crystal & space group & expt. & theory & remark & result \\
\hline
Ca₂Pd₅SnGe₂ & P4/mbm & - & DFT-r2SCAN & - & electrons per atom (filled shells, Pd 4d) 9.4; band centre from the Fermi level (filled shells, Pd 4d) -3.46 eV; electrons per atom (filled shells, Sn 5s) 1.4; band centre from the Fermi level (filled shells, Sn 5s) -8.09 eV; electrons per atom (filled shells, Sn 5p) 2.8; band centre from the Fermi level (filled shells, Sn 5p) -3.46 eV \\
Ba₃Hf₂VO₉ & C2/m & - & r2SCAN+U shifted to the HSE06 gap & - & refractive index at 589 nm (at 35° from c) 2.11; refractive index at 589 nm (along b) 2.12; refractive index at 589 nm (at 36° from a) 2.19 \\
Sc(OH)3 & R-3 & Sc(OH)3 (Im-3): formation enthalpy = -1363.6 kJ/mol, or -2.019 eV/atom (298 K) & DFT-r2SCAN & - & formation energy -2.1 eV per atom \\
CdIrCl₆ & C2 & - & r2SCAN+rVV10 & - & net magnetic moment 0.1 μB per atom \\
Sc₅Cu₄Ga & P4/mmm & - & DFT-r2SCAN & - & electrons per atom (filled shells, Sc 3d) 1.9; band centre from the Fermi level (filled shells, Sc 3d) -1.91 eV; electrons per atom (filled shells, Cu 3d) 9.7; band centre from the Fermi level (filled shells, Cu 3d) -3.36 eV; electrons per atom (filled shells, Ga 4s) 1.2; band centre from the Fermi level (filled shells, Ga 4s) -6.57 eV \\
W2FeNi6 & C2/m & - & DFT-r2SCAN & - & states at the Fermi level per eV per atom of its element (W 5d) 0.91; states at the Fermi level per eV per atom of its element (Fe 3d) 0.77; states at the Fermi level per eV per atom of its element (Ni 3d) 0.74 \\
Sr₂ZnIn & Fm3̄m & - & DFT-r2SCAN & - & states at the Fermi level 0.75 per eV per atom \\
Sr₄Y₂Cu₄Fe₂O₁₅ & Fmmm & - & r2SCAN+U & - & electrons per atom (filled shells, Y 4d) 1.2; band centre from the valence band top (filled shells, Y 4d) -3.33 eV; electrons per atom (filled shells, Cu 3d) 9.2; band centre from the valence band top (filled shells, Cu 3d) -3.75 eV; electrons per atom (filled shells, Fe 3d) 5.7; band centre from the valence band top (filled shells, Fe 3d) -5.68 eV \\
Mo₂NiRh & Pmmn & - & DFT-r2SCAN & - & quadrupole coupling size (Ni) 3.58 MHz; highest NQR line (Ni) 1.80 MHz; field gradient Vzz (Rh) 2.32 ×10²¹ V/m²; field gradient's asymmetry (Rh) 0.00 \\
laurionite (lead hydroxychloride) & - & - & DFT-r2SCAN & - & bulk over shear modulus 2.95; longitudinal sound speed 2.81 km/s; transverse sound speed 1.36 km/s; mean sound speed 1.53 km/s; Debye temperature 175 K; minimum lattice thermal conductivity 0.45 W/(m K) \\
RbHoSnBr₆ & P312 & - & r2SCAN+rVV10 shifted to the HSE06 gap & 4f levels left out & onset of direct absorption at 1 per μm 4.24 eV; calculated onset above band gap 0.00 eV; onset of direct absorption at 10 per μm 4.34 eV; direct absorption at 589 nm 0.00 per μm; efficiency of an ideal solar cell 0.5 μm thick by direct absorption 0.0 % \\
Zr₂SiSb₃ & P4̄m2 & - & DFT-r2SCAN & - & colour CIELAB (L*) 80; colour CIELAB (a*) -3; colour CIELAB (b*) 3; colour CIELAB (C*) 4 \\
La₂MgAg & P4/mmm & - & DFT-r2SCAN & - & resistivity times mean free path along worst axis 17.6 ×10⁻¹⁶ Ω m²; spin polarisation of current -15 % \\
Sb2O2S & P21/m & - & DFT-HSE06 & - & calculated band gap 3.0 eV \\
Li4AgCrCl8 & Cmmm & - & r2SCAN+U & - & field gradient Vzz (Cr) 0.188 ×10²¹ V/m²; field gradient's asymmetry (Cr) 0.66; quadrupole coupling size (Cr) 0.682 MHz; highest NQR line (Cr) 0.365 MHz \\
Rb4HgAs2 & R-3m & - & r2SCAN+rVV10 & - & electrons per atom (filled shells, Rb 4p) 6.0; band centre from the valence band top (filled shells, Rb 4p) -11.96 eV; electrons per atom (filled shells, Hg 5d) 9.9; band centre from the valence band top (filled shells, Hg 5d) -7.06 eV; electrons per atom (filled shells, As 4s) 1.8; band centre from the valence band top (filled shells, As 4s) -9.31 eV \\
Ca₃Pt₂Ge₄ & C2/m & - & DFT-r2SCAN & - & bulk modulus 71 GPa \\
NaV2O4 & C2/c & - & r2SCAN+U shifted to the HSE06 gap & - & refractive index at long wavelengths 2.51; electronic permittivity 6.31; refractive index at 589 nm 2.17; birefringence at long wavelengths 1.137; birefringence at 589 nm 0.684; onset of direct absorption at 1 per μm 1.24 eV \\
C₁₂H₁₀F₃N₃O & P1̄ & - & r2SCAN+rVV10 & - & electrons per atom (filled shells, C 2p) 2.6; band centre from the valence band top (filled shells, C 2p) -4.98 eV; electrons per atom (filled shells, H 1s) 0.7; band centre from the valence band top (filled shells, H 1s) -5.54 eV; electrons per atom (filled shells, O 2p) 4.7; band centre from the valence band top (filled shells, O 2p) -2.78 eV \\
Cs₂PdTeO₆ & P3̄m1 & - & DFT-r2SCAN & - & mean electron effective mass 5.80 electron masses \\
CaRh₂Zn₉ & I4₁/amd & - & DFT-r2SCAN & - & states at the Fermi level 0.41 per eV per atom \\
Cu₈Zn₂Al & Immm & - & DFT-r2SCAN & - & states at the Fermi level 0.32 per eV per atom \\
Li₂PbTcCl₈ & P1̄ & - & DFT-HSE06 & - & calculated band gap 2.6 eV \\
ZrTa₂Sn & Cmcm & - & DFT-r2SCAN & - & electrons per atom (filled shells, Sn 5p) 3.1; band centre from the Fermi level (filled shells, Sn 5p) -2.94 eV \\
ScPd4Pt & Cmmm & - & DFT-r2SCAN & - & colour CIELAB (L*) 79; colour CIELAB (a*) 0.00; colour CIELAB (b*) -4; colour CIELAB (C*) 4 \\
TiNi₇Sb₂As₂ & I4/mmm & - & DFT-r2SCAN & - & states at Fermi level with spin-orbit coupling 0.39 per eV per atom \\
Sc2Ti3Zn2 & R3m & - & DFT-r2SCAN & - & resistivity times mean free path along worst axis 34.2 ×10⁻¹⁶ Ω m²; spin polarisation of current -16 % \\
Tl3Pu2TiTe6 & C2/m & - & r2SCAN+rVV10 & - & net magnetic moment 0.9 μB per atom \\
La₃Ni₂PtSn₃ & P6̄2m & - & DFT-r2SCAN & - & nearest neighbours (Pt–Sn) 2.84 Å; nearest neighbours (Ni–Sn) 2.85 Å; nearest neighbours (La–Ni) 3.08 Å \\
CuAuF₄ & I4/mcm & - & DFT-r2SCAN & - & net magnetic moment 0.0 μB per atom \\
Sr6Sb3P & P21/c & - & r2SCAN+rVV10 & - & bulk over shear modulus 2.28; longitudinal sound speed 3.56 km/s; transverse sound speed 1.87 km/s; mean sound speed 2.09 km/s; Debye temperature 184 K; minimum lattice thermal conductivity 0.36 W/(m K) \\
Mg2CoRh5B2 & P4/mbm & - & DFT-r2SCAN & - & log moment slope with log volume 0.31; hydrostatic bulk modulus 197 GPa \\